First-principles data

crystal & space group & theory & lowest plasma energy ħω_p over all polarisations [eV] & ω$_{p}$,mid/ω$_{p}$,max (principal values) & solar absorptance of a flat surface [%] & visible light transmission (VLT) at 10 nm film thickness [%] & −Re(ε)/Im(ε) at a wavelength of 633 nm & optical reflectivity at a wavelength of 633 nm [%] \\
\hline
CaLaAg2O4 & P4/mmm & DFT-r2SCAN & 0.29 & 1 & 58 & 92 & 0.00 & 11 \\